Relaxed structures from a DFT study of these cases:
- MoCl5 adsorbed on a full inhibitor layer of phenylphosphonic acid (bound by PhPO3H2 + OH* → PC6H6O3* + H2O; 3.6 per nm²) on amorphous Al2O3 with 7.2 OH per nm²
- the reaction [C6H5O3P]H* + MoCl5 → [C6H5O3P]MoCl4* + HCl at a full inhibitor layer of phenylphosphonic acid (bound by PhPO3H2 + OH* → PC6H6O3* + H2O; 3.6 per nm²) on amorphous Al2O3 with 7.2 OH per nm²
- the reaction MoCl5 → MoCl4* + Cl* at a full inhibitor layer of phenylphosphonic acid (bound by PhPO3H2 + OH* → PC6H6O3* + H2O; 3.6 per nm²) on amorphous Al2O3 with 7.2 OH per nm²
- the reaction O-H* + MoCl5 → O-MoCl4* + HCl at a full inhibitor layer of phenylphosphonic acid (bound by PhPO3H2 + OH* → PC6H6O3* + H2O; 3.6 per nm²) on amorphous Al2O3 with 7.2 OH per nm²
- MoCl5 adsorbed on a full inhibitor layer of phenylphosphonic acid (bound by PhPO3H2 + OH* → PC6H6O3* + H2O; 3.6 per nm²), less one molecule per cell, on amorphous Al2O3 with 7.2 OH per nm²
- the reaction O-H* + MoCl5 → O-MoCl4* + HCl at a full inhibitor layer of phenylphosphonic acid (bound by PhPO3H2 + OH* → PC6H6O3* + H2O; 3.6 per nm²), less one molecule per cell, on amorphous Al2O3 with 7.2 OH per nm²
- the reaction MoCl5 → MoCl4* + Cl* at a full inhibitor layer of phenylphosphonic acid (bound by PhPO3H2 + OH* → PC6H6O3* + H2O; 3.6 per nm²), less one molecule per cell, on amorphous Al2O3 with 7.2 OH per nm²
- the reaction [C6H5O3P]H* + MoCl5 → [C6H5O3P]MoCl4* + HCl at a full inhibitor layer of phenylphosphonic acid (bound by PhPO3H2 + OH* → PC6H6O3* + H2O; 3.6 per nm²), less one molecule per cell, on amorphous Al2O3 with 7.2 OH per nm²

They can include metastable forms and reference structures, such as a clean host or a free molecule. Learned potentials proposed many of the starting structures, and made any amorphous part.

A slab (Al36C24Cl5H34MoO69P4, net moment 1 μB), relaxed in r2SCAN+rVV10 with the first 52 atoms held:
173
Lattice="10.3634 0 0 -0.0736 10.699 0 0 0 32.5" pbc="T T F"
H 0.559 4.656 6
H 9.607 0.713 6.199
H 5.632 10.403 6.731
O 0.467 5.129 6.829
O 9.748 10.666 6.761
H 9.216 6.821 7.071
O 5.081 10.394 7.52
H 5.85 3.325 7.611
H 1.074 0.032 7.696
O 8.667 6.339 7.703
O 9.895 2.857 7.856
O 7.309 9.059 7.923
O 7.394 1.112 8.008
O 5.21 2.731 8.013
O 2.407 3.369 8.13
Al 9.449 4.684 8.081
Al 1.776 5.05 8.104
O 2.843 6.349 8.106
Al 8.641 10.293 8.097
O 1.708 0.529 8.281
Al 1.059 2.227 8.485
Al 5.694 1.061 8.626
O 7.882 4.029 8.639
O 9.609 8.793 8.656
Al 8.473 2.212 8.85
Al 5.698 9.097 8.78
Al 8.071 7.672 8.858
O 3.776 9.044 9.201
Al 3.864 3.176 9.336
O 0.419 4.942 9.326
O 9.387 0.712 9.424
Al 3.141 7.388 9.432
O 4.031 1.361 9.509
O 6.329 7.542 9.528
Al 2.936 10.63 9.5
O 5.972 10.427 9.972
Al 6.879 4.149 10.114
O 0.801 2.328 10.245
O 5.134 4.168 10.174
Al 10.305 8.272 10.16
O 1.593 7.613 10.329
O 9.011 7.104 10.36
O 7.605 2.534 10.503
O 2.728 4.054 10.619
Al 0.226 0.58 10.739
O 4.096 6.629 10.674
Al 0.954 4.024 10.781
O 1.936 10.629 10.955
O 7.274 5.504 11.122
Al 5.875 6.843 11.183
O 9.971 9.604 11.252
Al 4.009 4.947 11.604
Al 8.892 5.933 11.697
Al 5.904 10.104 11.669
O 9.974 4.497 11.851
Al 8.079 1.747 12.034
Al 2.018 7.357 12.082
O 9.811 1.286 12.216
O 6.41 8.416 12.197
O 2.28 5.719 12.525
O 7.06 0.438 12.563
O 5.289 5.876 12.564
Al 2.632 10.368 12.683
O 4.522 10.578 12.697
O 0.26 7.492 12.769
O 2.845 8.635 12.802
Al 10.072 9.195 12.918
O 3.761 3.886 13.062
O 7.899 3.041 13.197
O 2.432 1.378 13.402
Al 9.383 4.005 13.541
O 8.848 5.849 13.586
O 0.901 10.209 13.615
Al 0.538 1.274 13.695
Al 7.064 8.541 13.879
Al 3.731 2.423 13.997
Al 5.625 0.412 14.094
O 5.499 2.162 14.062
Al 2.629 4.89 14.061
O 8.802 8.959 14.114
O 0.354 3.008 14.168
Al 5.354 5.971 14.255
Al -0.023 6.815 14.433
Al 6.89 3.096 14.713
O 3.714 6.158 14.847
O 6.656 7.098 14.769
H 1.376 8.808 14.825
O 1.063 5.426 14.889
O 6.697 9.985 14.861
O 9.488 1.035 14.996
O 6.275 4.699 14.994
O 1.3 7.907 15.213
O 2.98 3.463 15.317
O 8.685 3.971 15.293
Al 7.769 5.663 15.333
O 4.261 0.537 15.414
Al 8.463 10.313 15.488
Al 9.862 2.652 15.839
H 0.835 5.131 15.809
Al 2.908 7.375 15.802
O 9.263 6.738 15.894
O 3.78 8.869 15.91
H 1.906 2.808 16.1
H 3.515 3.809 16.118
O 6.806 2.228 16.299
P 3.403 10.299 16.348
O 1.913 10.582 16.31
H 0.434 9.859 16.434
H 1.437 1.37 16.592
O 1.162 2.335 16.616
O 9.856 9.552 16.574
O 7.825 0.125 17.126
O 7.786 5.595 17.271
P 9.272 6.015 17.345
P 7.694 1.633 17.394
O 9.077 2.282 17.407
O 4.095 4.339 17.352
O 0.017 5.012 17.357
O 2.966 6.656 17.412
H 9.644 9.705 17.506
H 5.501 9.021 17.884
P 3.872 5.607 18.098
H 6.045 5.872 18.066
C 3.877 10.41 18.075
O 5.251 6.329 18.418
H 5.132 2.687 18.462
H 7.464 7.984 18.504
H 2.346 1.055 18.595
C 9.49 7.253 18.602
C 4.907 9.611 18.571
H 1.877 3.719 18.763
H 1.189 6.761 18.881
C 8.449 8.121 18.936
C 3.161 0.445 18.966
C 7.072 1.962 19.033
C 0.394 7.439 19.151
C 5.814 2.499 19.282
C 2.097 4.27 19.669
C 3.07 5.275 19.66
C 8.697 9.194 19.786
H 8.973 1.416 19.881
C 5.133 9.537 19.94
C 0.638 8.507 20.005
H 7.903 9.893 20.012
C 7.973 1.778 20.091
C 3.404 0.383 20.33
H 5.914 8.891 20.324
C 9.974 9.391 20.311
H 1.631 8.656 20.412
C 5.452 2.825 20.586
H 0.615 3.244 20.825
H 4.472 3.245 20.782
C 1.386 4.007 20.832
C 3.325 6.008 20.82
H 4.068 6.798 20.806
C 4.35 10.273 20.821
H 2.796 0.969 21.011
H 10.16 10.233 20.968
Cl 7.042 6.068 21.297
C 7.598 2.081 21.39
C 6.329 2.598 21.639
H 4.54 10.218 21.886
C 1.652 4.728 21.991
C 2.622 5.725 21.986
H 8.292 1.923 22.208
H 6.027 2.826 22.654
H 1.101 4.518 22.901
H 2.83 6.283 22.889
Cl 7.689 8.986 22.861
Mo 6.812 6.901 23.309
Cl 4.889 7.989 23.804
Cl 5.834 5.038 24.253
Cl 8.547 6.587 24.709

A slab (Al36C24Cl5H34MoO69P4, net moment 1 μB), relaxed in r2SCAN+rVV10 with the first 52 atoms held:
173
Lattice="10.3634 0 0 -0.0736 10.699 0 0 0 32.5" pbc="T T F"
H 0.559 4.656 6
H 9.607 0.713 6.199
H 5.632 10.403 6.731
O 0.467 5.129 6.829
O 9.748 10.666 6.761
H 9.216 6.821 7.071
O 5.081 10.394 7.52
H 5.85 3.325 7.611
H 1.074 0.032 7.696
O 8.667 6.339 7.703
O 9.895 2.857 7.856
O 7.309 9.059 7.923
O 7.394 1.112 8.008
O 5.21 2.731 8.013
O 2.407 3.369 8.13
Al 9.449 4.684 8.081
Al 1.776 5.05 8.104
O 2.843 6.349 8.106
Al 8.641 10.293 8.097
O 1.708 0.529 8.281
Al 1.059 2.227 8.485
Al 5.694 1.061 8.626
O 7.882 4.029 8.639
O 9.609 8.793 8.656
Al 8.473 2.212 8.85
Al 5.698 9.097 8.78
Al 8.071 7.672 8.858
O 3.776 9.044 9.201
Al 3.864 3.176 9.336
O 0.419 4.942 9.326
O 9.387 0.712 9.424
Al 3.141 7.388 9.432
O 4.031 1.361 9.509
O 6.329 7.542 9.528
Al 2.936 10.63 9.5
O 5.972 10.427 9.972
Al 6.879 4.149 10.114
O 0.801 2.328 10.245
O 5.134 4.168 10.174
Al 10.305 8.272 10.16
O 1.593 7.613 10.329
O 9.011 7.104 10.36
O 7.605 2.534 10.503
O 2.728 4.054 10.619
Al 0.226 0.58 10.739
O 4.096 6.629 10.674
Al 0.954 4.024 10.781
O 1.936 10.629 10.955
O 7.274 5.504 11.122
Al 5.875 6.843 11.183
O 9.971 9.604 11.252
Al 4.009 4.947 11.604
Al 8.893 5.931 11.696
Al 5.902 10.105 11.668
O 9.975 4.495 11.851
Al 8.079 1.746 12.034
Al 2.016 7.358 12.081
O 9.811 1.286 12.218
O 6.407 8.417 12.195
O 2.279 5.721 12.526
O 7.06 0.437 12.561
O 5.289 5.875 12.564
Al 2.631 10.368 12.682
O 4.52 10.579 12.697
O 0.256 7.491 12.763
O 2.845 8.636 12.796
Al 10.071 9.196 12.917
O 3.759 3.886 13.065
O 7.9 3.041 13.198
O 2.43 1.379 13.402
Al 9.385 4.001 13.542
O 8.85 5.846 13.585
O 0.9 10.209 13.613
Al 0.539 1.275 13.701
Al 7.062 8.545 13.877
Al 3.728 2.424 14.005
Al 5.621 0.415 14.093
O 5.498 2.165 14.054
Al 2.633 4.892 14.064
O 8.799 8.965 14.111
O 0.353 3.007 14.175
Al 5.356 5.974 14.255
Al -0.019 6.812 14.426
Al 6.886 3.097 14.71
O 3.717 6.163 14.847
O 6.662 7.098 14.763
H 1.364 8.814 14.821
O 1.066 5.428 14.888
O 6.691 9.987 14.86
O 9.491 1.035 15.006
O 6.276 4.702 14.998
O 1.293 7.911 15.204
O 2.982 3.469 15.324
O 8.684 3.972 15.293
Al 7.775 5.664 15.324
O 4.254 0.554 15.411
Al 8.461 10.312 15.487
Al 9.854 2.655 15.849
H 0.843 5.133 15.809
Al 2.902 7.382 15.793
O 9.267 6.742 15.886
O 3.76 8.886 15.879
H 1.892 2.826 16.124
H 3.509 3.815 16.13
O 6.798 2.222 16.291
P 3.384 10.311 16.333
O 1.896 10.601 16.29
H 0.425 9.865 16.439
H 1.426 1.391 16.605
O 1.149 2.353 16.636
O 9.851 9.544 16.575
O 7.825 0.121 17.12
O 7.799 5.596 17.266
P 9.283 6.028 17.336
P 7.679 1.627 17.391
O 9.053 2.293 17.42
O 4.062 4.343 17.385
O 0.023 5.021 17.358
O 2.941 6.662 17.401
H 9.632 9.686 17.507
H 5.556 9.114 17.811
H 6.107 5.915 17.912
P 3.921 5.662 18.061
C 3.847 10.388 18.062
O 5.308 6.422 18.175
H 5.093 2.661 18.432
H 7.46 7.964 18.546
C 4.919 9.623 18.523
H 2.237 0.908 18.637
C 9.497 7.255 18.604
H 1.2 6.77 18.863
C 3.081 0.322 18.983
C 7.014 1.9 19.024
H 1.77 4.085 19.038
C 8.444 8.092 18.984
C 0.397 7.42 19.169
C 5.742 2.41 19.261
C 3.313 5.43 19.724
H 8.877 1.284 19.909
C 2.223 4.569 19.897
C 8.676 9.103 19.909
C 5.128 9.475 19.887
C 7.866 1.627 20.101
C 0.621 8.427 20.099
H 5.935 8.847 20.242
H 7.87 9.764 20.194
C 3.306 0.183 20.345
H 1.608 8.55 20.528
C 9.943 9.273 20.461
C 5.321 2.625 20.572
Cl 7.852 5.147 20.736
H 4.725 6.729 20.69
H 4.334 3.033 20.754
C 3.88 6.066 20.827
C 4.285 10.097 20.8
H 2.654 0.685 21.052
C 1.707 4.358 21.168
H 10.111 10.063 21.185
H 0.854 3.702 21.301
C 7.424 1.801 21.405
C 6.147 2.304 21.639
H 4.453 9.969 21.863
C 3.364 5.843 22.099
H 8.076 1.561 22.236
C 2.278 4.992 22.269
Cl 6.828 7.76 22.601
H 5.805 2.456 22.657
Mo 8.018 5.787 22.818
H 3.814 6.336 22.953
H 1.867 4.824 23.258
Cl 9.798 7.04 23.386
Cl 9.225 3.948 23.53
Cl 6.404 5.123 24.252

A slab (Al36C24H34O69P4), relaxed in r2SCAN+rVV10 with the first 52 atoms held:
167
Lattice="10.3634 0 0 -0.0736 10.699 0 0 0 30" pbc="T T F"
H 0.559 4.656 6
H 9.607 0.713 6.199
H 5.632 10.403 6.731
O 0.467 5.129 6.829
O 9.748 10.666 6.761
H 9.216 6.821 7.071
O 5.081 10.394 7.52
H 5.85 3.325 7.611
H 1.074 0.032 7.696
O 8.667 6.339 7.703
O 9.895 2.857 7.856
O 7.309 9.059 7.923
O 7.394 1.112 8.008
O 5.21 2.731 8.013
O 2.407 3.369 8.13
Al 9.449 4.684 8.081
Al 1.776 5.05 8.104
O 2.843 6.349 8.106
Al 8.641 10.293 8.097
O 1.708 0.529 8.281
Al 1.059 2.227 8.485
Al 5.694 1.061 8.626
O 7.882 4.029 8.639
O 9.609 8.793 8.656
Al 8.473 2.212 8.85
Al 5.698 9.097 8.78
Al 8.071 7.672 8.858
O 3.776 9.044 9.201
Al 3.864 3.176 9.336
O 0.419 4.942 9.326
O 9.387 0.712 9.424
Al 3.141 7.388 9.432
O 4.031 1.361 9.509
O 6.329 7.542 9.528
Al 2.936 10.63 9.5
O 5.972 10.427 9.972
Al 6.879 4.149 10.114
O 0.801 2.328 10.245
O 5.134 4.168 10.174
Al 10.305 8.272 10.16
O 1.593 7.613 10.329
O 9.011 7.104 10.36
O 7.605 2.534 10.503
O 2.728 4.054 10.619
Al 0.226 0.58 10.739
O 4.096 6.629 10.674
Al 0.954 4.024 10.781
O 1.936 10.629 10.955
O 7.274 5.504 11.122
Al 5.875 6.843 11.183
O 9.971 9.604 11.252
Al 4.009 4.947 11.604
Al 8.893 5.933 11.697
Al 5.902 10.104 11.668
O 9.974 4.496 11.851
Al 8.079 1.747 12.034
Al 2.015 7.357 12.082
O 9.81 1.285 12.217
O 6.408 8.416 12.195
O 2.278 5.72 12.526
O 7.058 0.439 12.562
O 5.289 5.875 12.565
Al 2.632 10.367 12.682
O 4.52 10.578 12.697
O 0.256 7.49 12.764
O 2.846 8.634 12.798
Al 10.072 9.194 12.917
O 3.759 3.887 13.063
O 7.898 3.041 13.198
O 2.431 1.377 13.402
Al 9.383 4.003 13.541
O 8.849 5.847 13.587
O 0.902 10.208 13.613
Al 0.539 1.273 13.696
Al 7.064 8.541 13.877
Al 3.729 2.424 14
Al 5.624 0.413 14.092
O 5.497 2.163 14.06
Al 2.63 4.892 14.064
O 8.801 8.959 14.113
O 0.353 3.007 14.169
Al 5.356 5.972 14.256
Al -0.025 6.815 14.431
Al 6.887 3.095 14.713
O 3.716 6.161 14.848
O 6.66 7.096 14.764
H 1.364 8.818 14.82
O 1.065 5.43 14.893
O 6.694 9.984 14.858
O 9.489 1.031 14.997
O 6.274 4.699 14.999
O 1.293 7.915 15.205
O 2.982 3.467 15.32
O 8.685 3.971 15.294
Al 7.771 5.663 15.332
O 4.258 0.539 15.414
Al 8.461 10.309 15.487
Al 9.857 2.649 15.839
H 0.84 5.137 15.814
Al 2.898 7.378 15.793
O 9.263 6.743 15.893
O 3.769 8.872 15.912
H 1.899 2.818 16.111
H 3.506 3.807 16.13
O 6.807 2.215 16.29
P 3.393 10.304 16.345
O 1.904 10.59 16.303
H 0.427 9.86 16.443
H 1.43 1.381 16.596
O 1.155 2.345 16.623
O 9.851 9.548 16.578
O 7.821 0.114 17.124
O 7.785 5.599 17.265
P 9.268 6.03 17.349
P 7.69 1.622 17.392
O 9.071 2.273 17.407
O 4.041 4.322 17.398
O 0.013 5.028 17.372
O 2.923 6.644 17.397
H 9.632 9.698 17.509
H 5.517 9.064 17.876
H 6.085 5.894 17.952
P 3.895 5.644 18.065
C 3.859 10.412 18.075
O 5.28 6.401 18.196
H 5.091 2.587 18.429
H 2.299 1.02 18.602
C 9.476 7.269 18.61
H 7.435 7.958 18.566
C 4.903 9.628 18.567
H 1.193 6.822 18.831
C 3.121 0.417 18.97
C 7.055 1.955 19.024
H 1.718 4.081 19.005
C 8.425 8.11 18.982
C 0.388 7.47 19.137
C 5.776 2.447 19.254
C 3.253 5.42 19.719
H 8.969 1.499 19.896
C 2.157 4.563 19.872
C 8.668 9.164 19.855
C 5.113 9.531 19.936
C 0.625 8.518 20.015
C 7.957 1.833 20.09
H 7.868 9.845 20.114
C 3.35 0.333 20.336
H 5.9 8.889 20.314
H 1.623 8.676 20.406
C 9.947 9.371 20.365
C 5.397 2.802 20.545
H 4.401 3.187 20.722
H 4.654 6.711 20.705
C 3.8 6.057 20.831
C 4.302 10.229 20.822
H 2.722 0.892 21.021
H 10.129 10.203 21.036
C 1.616 4.356 21.133
H 0.754 3.707 21.245
C 7.568 2.177 21.375
C 6.285 2.665 21.603
H 4.471 10.15 21.89
C 3.258 5.837 22.092
H 8.272 2.086 22.195
C 2.167 4.988 22.243
H 5.981 2.95 22.603
H 3.69 6.327 22.957
H 1.742 4.822 23.226

A slab (Al36C24H34O69P4), relaxed in r2SCAN+rVV10 with the first 52 atoms held:
167
Lattice="10.3634 0 0 -0.0736 10.699 0 0 0 30" pbc="T T F"
H 0.559 4.656 6
H 9.607 0.713 6.199
H 5.632 10.403 6.731
O 0.467 5.129 6.829
O 9.748 10.666 6.761
H 9.216 6.821 7.071
O 5.081 10.394 7.52
H 5.85 3.325 7.611
H 1.074 0.032 7.696
O 8.667 6.339 7.703
O 9.895 2.857 7.856
O 7.309 9.059 7.923
O 7.394 1.112 8.008
O 5.21 2.731 8.013
O 2.407 3.369 8.13
Al 9.449 4.684 8.081
Al 1.776 5.05 8.104
O 2.843 6.349 8.106
Al 8.641 10.293 8.097
O 1.708 0.529 8.281
Al 1.059 2.227 8.485
Al 5.694 1.061 8.626
O 7.882 4.029 8.639
O 9.609 8.793 8.656
Al 8.473 2.212 8.85
Al 5.698 9.097 8.78
Al 8.071 7.672 8.858
O 3.776 9.044 9.201
Al 3.864 3.176 9.336
O 0.419 4.942 9.326
O 9.387 0.712 9.424
Al 3.141 7.388 9.432
O 4.031 1.361 9.509
O 6.329 7.542 9.528
Al 2.936 10.63 9.5
O 5.972 10.427 9.972
Al 6.879 4.149 10.114
O 0.801 2.328 10.245
O 5.134 4.168 10.174
Al 10.305 8.272 10.16
O 1.593 7.613 10.329
O 9.011 7.104 10.36
O 7.605 2.534 10.503
O 2.728 4.054 10.619
Al 0.226 0.58 10.739
O 4.096 6.629 10.674
Al 0.954 4.024 10.781
O 1.936 10.629 10.955
O 7.274 5.504 11.122
Al 5.875 6.843 11.183
O 9.971 9.604 11.252
Al 4.009 4.947 11.604
Al 8.893 5.926 11.699
Al 5.899 10.121 11.667
O 9.976 4.494 11.859
Al 8.08 1.765 12.041
Al 2.042 7.353 12.081
O 9.81 1.307 12.209
O 6.381 8.426 12.185
O 2.293 5.713 12.526
O 7.06 0.45 12.567
O 5.294 5.875 12.565
Al 2.627 10.377 12.689
O 4.517 10.603 12.688
O 0.292 7.482 12.786
O 2.857 8.644 12.79
Al 10.13 9.179 12.9
O 3.779 3.894 13.081
O 7.899 3.046 13.223
O 2.441 1.405 13.393
Al 9.381 4.014 13.564
O 8.853 5.848 13.597
O 0.902 10.245 13.588
Al 0.558 1.299 13.675
Al 7.024 8.528 13.858
Al 3.737 2.435 14.03
O 8.781 8.963 14.01
Al 5.599 0.43 14.091
O 5.514 2.177 14.111
Al 2.633 4.893 14.075
O 0.341 3.011 14.19
Al 5.345 5.953 14.259
Al -0.012 6.83 14.45
Al 6.909 3.102 14.764
O 3.708 6.172 14.847
O 6.641 7.096 14.751
O 6.678 10.003 14.85
O 1.071 5.451 14.903
O 9.479 1.019 14.98
O 6.275 4.703 15.033
H 1.242 8.913 15.243
Al 8.438 10.292 15.234
O 2.966 3.47 15.332
O 8.68 3.964 15.33
O 1.25 7.935 15.321
O 4.247 0.536 15.392
Al 7.763 5.693 15.355
H 0.844 5.176 15.831
Al 2.897 7.39 15.805
Al 9.836 2.607 15.855
O 9.246 6.807 15.877
O 3.796 8.868 15.927
H 1.871 2.744 16.104
H 3.451 3.795 16.176
P 3.384 10.301 16.335
O 1.898 10.547 16.267
O 6.865 2.186 16.351
H 1.408 1.275 16.558
O 1.136 2.255 16.599
O 8.606 9.724 16.861
O 7.779 5.675 17.259
H 9.482 9.68 17.259
O 0.007 5.139 17.384
P 9.254 6.135 17.355
O 2.92 6.637 17.392
O 9.095 2.247 17.46
O 3.933 4.267 17.476
P 7.606 2.034 17.693
H 7.748 10.584 17.774
H 5.259 8.842 18.019
P 3.771 5.589 18.14
H 5.959 5.782 18.126
C 3.845 10.46 18.065
O 7.311 0.621 18.27
O 5.172 6.288 18.408
H 2.515 1.356 18.453
H 1.217 7.314 18.477
C 9.438 7.361 18.631
C 4.736 9.557 18.642
C 3.227 0.661 18.883
C 7.108 3.092 19.037
H 1.75 3.782 19.006
H 7.333 7.623 19.005
C 0.367 7.782 18.953
H 5.091 2.361 19.117
H 9.066 3.957 19.227
C 8.336 7.942 19.265
C 5.834 2.986 19.59
C 8.071 3.896 19.652
C 2.946 5.423 19.717
C 1.965 4.438 19.842
C 0.56 8.8 19.878
C 4.923 9.547 20.018
H 1.565 9.134 20.106
C 8.538 8.948 20.2
C 3.43 0.659 20.256
H 5.599 8.823 20.458
C 9.825 9.385 20.497
H 3.961 7.056 20.676
H 7.69 9.427 20.673
C 5.524 3.681 20.751
C 7.747 4.611 20.797
C 3.202 6.29 20.779
C 4.239 10.446 20.827
H 2.894 1.367 20.878
C 1.253 4.319 21.029
H 0.488 3.556 21.122
H 4.534 3.592 21.183
H 9.969 10.189 21.21
C 6.475 4.501 21.348
H 8.492 5.252 21.256
H 4.389 10.435 21.901
C 2.486 6.167 21.962
C 1.513 5.181 22.089
H 6.223 5.052 22.247
H 2.685 6.843 22.786
H 0.955 5.087 23.013

A slab (Al36C24H34O69P4), relaxed in r2SCAN+rVV10 with the first 52 atoms held:
167
Lattice="10.3634 0 0 -0.0736 10.699 0 0 0 30" pbc="T T F"
H 0.559 4.656 6
H 9.607 0.713 6.199
H 5.632 10.403 6.731
O 0.467 5.129 6.829
O 9.748 10.666 6.761
H 9.216 6.821 7.071
O 5.081 10.394 7.52
H 5.85 3.325 7.611
H 1.074 0.032 7.696
O 8.667 6.339 7.703
O 9.895 2.857 7.856
O 7.309 9.059 7.923
O 7.394 1.112 8.008
O 5.21 2.731 8.013
O 2.407 3.369 8.13
Al 9.449 4.684 8.081
Al 1.776 5.05 8.104
O 2.843 6.349 8.106
Al 8.641 10.293 8.097
O 1.708 0.529 8.281
Al 1.059 2.227 8.485
Al 5.694 1.061 8.626
O 7.882 4.029 8.639
O 9.609 8.793 8.656
Al 8.473 2.212 8.85
Al 5.698 9.097 8.78
Al 8.071 7.672 8.858
O 3.776 9.044 9.201
Al 3.864 3.176 9.336
O 0.419 4.942 9.326
O 9.387 0.712 9.424
Al 3.141 7.388 9.432
O 4.031 1.361 9.509
O 6.329 7.542 9.528
Al 2.936 10.63 9.5
O 5.972 10.427 9.972
Al 6.879 4.149 10.114
O 0.801 2.328 10.245
O 5.134 4.168 10.174
Al 10.305 8.272 10.16
O 1.593 7.613 10.329
O 9.011 7.104 10.36
O 7.605 2.534 10.503
O 2.728 4.054 10.619
Al 0.226 0.58 10.739
O 4.096 6.629 10.674
Al 0.954 4.024 10.781
O 1.936 10.629 10.955
O 7.274 5.504 11.122
Al 5.875 6.843 11.183
O 9.971 9.604 11.252
Al 4.009 4.947 11.604
Al 8.888 5.917 11.71
Al 5.945 10.119 11.656
O 10.029 4.5 11.91
Al 8.067 1.816 12.077
Al 2.024 7.381 12.1
O 9.816 1.35 12.19
O 6.397 8.417 12.169
O 2.314 5.739 12.54
O 7.074 0.461 12.575
O 5.286 5.89 12.565
Al 2.667 10.388 12.649
O 4.524 10.601 12.613
O 0.291 7.559 12.832
O 2.844 8.666 12.817
Al 10.09 9.254 12.937
O 3.823 3.917 13.134
O 2.53 1.498 13.22
O 7.895 3.149 13.193
Al 0.762 1.408 13.442
Al 9.393 4.026 13.611
O 8.868 5.887 13.589
O 0.878 10.366 13.552
Al 6.99 8.49 13.855
O 8.71 9.097 14.035
Al 5.537 0.405 14.05
Al 3.787 2.437 14.098
Al 2.665 4.922 14.085
O 5.563 2.14 14.175
O 0.204 2.799 14.303
Al 5.356 5.879 14.261
Al -0.011 6.835 14.458
O 0.998 5.355 14.809
O 6.635 7.058 14.756
O 6.477 9.901 14.837
Al 7.004 2.991 14.852
O 3.722 6.169 14.897
O 6.307 4.643 15.002
O 8.485 1.384 15.15
O 4.065 0.587 15.244
O 2.919 3.462 15.348
Al 8.165 10.381 15.263
O 8.71 4.057 15.354
Al 7.742 5.676 15.376
O 1.271 7.88 15.351
H 1.213 8.869 15.468
H 0.818 5.119 15.748
Al 2.947 7.437 15.834
Al 9.605 2.589 15.924
O 9.239 6.836 15.891
O 3.8 8.939 15.954
O 1.732 10.448 16.08
H 1.665 3.024 16.207
H 3.345 3.765 16.223
P 3.214 10.353 16.233
O 6.609 2.579 16.653
O 0.87 2.847 16.797
O 8.63 9.954 16.863
H 8.994 9.125 17.177
O 7.789 5.678 17.286
H 0.737 3.626 17.382
P 9.235 6.198 17.385
O 2.875 6.723 17.435
O 0.039 5.27 17.498
O 8.944 2.462 17.605
O 3.573 4.252 17.639
H 7.84 0.094 17.85
P 7.456 2.232 17.867
C 3.592 10.688 17.96
H 2.045 1.39 18.139
H 5.193 9.259 18.114
P 3.638 5.628 18.204
H 5.844 5.572 18.156
O 7.231 0.756 18.325
O 5.117 6.199 18.313
H 1.128 7.554 18.468
C 9.347 7.467 18.626
C 2.821 0.852 18.668
C 4.549 9.945 18.652
H 7.229 7.581 19.013
C 0.252 7.961 18.953
H 4.981 2.446 19.345
C 6.997 3.192 19.299
C 8.209 7.968 19.269
H 1.702 3.947 19.482
H 8.932 4.106 19.498
C 5.714 3.075 19.833
C 2.918 5.678 19.84
C 7.935 4.022 19.917
C 0.38 8.969 19.897
C 2.941 0.977 20.045
C 4.655 10.067 20.033
H 1.362 9.361 20.132
C 1.945 4.738 20.18
C 8.353 8.967 20.223
H 3.997 7.424 20.473
C 9.612 9.472 20.528
H 2.281 1.647 20.584
H 5.392 9.48 20.567
C 3.892 0.229 20.732
C 3.244 6.692 20.739
H 7.481 9.375 20.715
C 5.376 3.776 20.984
C 7.583 4.743 21.051
H 9.709 10.267 21.259
H 4.38 3.68 21.399
C 1.3 4.814 21.408
H 8.307 5.408 21.51
C 6.306 4.617 21.587
H 0.541 4.084 21.666
H 3.982 0.319 21.808
C 2.602 6.764 21.968
C 1.628 5.829 22.302
H 6.031 5.177 22.473
H 2.856 7.556 22.663
H 1.124 5.892 23.26
